The band of the antisymmetric Ge-H stretch of GeH3 bonded to Ge (2 modes per cell) at the reacting site after the step GeH4(g) → GeH3* + H* (at the two atoms of one dimer (bare Si and bare Ge)) on otherwise hydrogen-saturated 2×1 silicon (001) surface (in-plane cell area of 2.4 nm²) was studied in DFT (PBEsol) (remark: not checked against measurements; the product may have lower forms), where its surface-normal component of the infrared intensity per cell equals 5.5 km/mol.